Computed values

manganese molybdenum phosphide MnMoP₂ [P6₃/mmc]; MACE-MPA-0 (machine-learned potential); elastic constant C44 168.3 GPa; Poisson's ratio (Voigt–Reuss–Hill average) 0.226; polycrystalline longitudinal elastic wave velocity vl 6.973 km s⁻¹; polycrystalline transverse sound velocity 4.151 km s⁻¹; elastic-constant Debye temperature TD 575.9 K
SrB₂C₂ [I4/mcm]; DFT (PBEsol) (remark: doubtful: the gap is so narrow that the bands may be inverted); mh* (harmonic average over directions) 0.513 m0
Ge₅Si [C2/m], (001) surface plane, 10.2 Å film, hydrogen-capped; hybrid DFT (HSE06); calculated Eg (direct) 2.098 eV; γ (relative to bulk and molecular H₂) 0.490 J/m²
Ruddlesden-Popper Mn₂Sr₃O₇, neutral V_{Sr} defect (12-fold site), 48-atom cell, from the pure elements; r2SCAN+rVV10 (remark: not the ground state; doubtful: it includes the strain energy of another functional's geometry); ΔEf 10.20 eV